DFT results

compound & case & theory & remark & log10 of the rate per molecule in s⁻¹ under 100 Pa of the co-reactant (200 °C) & log10 of the rate per molecule in s⁻¹ under 100 Pa of the co-reactant (300 °C) & log10 of the rate per molecule in s⁻¹ under 100 Pa of the co-reactant (400 °C) \\
\hline
gas-phase reaction Ni(dmamp)2 + HF → NiF(dmamp) + Hdmamp & dmamp: 1-dimethylamino-2-methyl-2-propoxo & transition-state theory on ωB97M-V//PBE0-D3(BJ) & not checked against measurements; the saddle lies below the separated products; a ground state's spin is unsure; spin-contaminated; the reactants first form a complex; the products need a change of spin; the barrier from the reactants' complex may be much higher & 6.1 & 5.6 & 5.1 \\